Task: estimate the MACE-MPA-0 (machine-learned potential) result for zinc metasilicate (space group R32).
Answer: shear modulus (Hill average) 77.61 GPa, Young's modulus (Hill average) 206.7 GPa, elastic constant C11 314.6 GPa, elastic constant C12 191.8 GPa, elastic constant C13 102.6 GPa and elastic constant C33 417.7 GPa

Task: estimate the PBEsol result for LaPt3B (space group P6/mmm) (-0.8% biaxial strain in the (0001) plane).
Answer: theoretical band gap 0.00 eV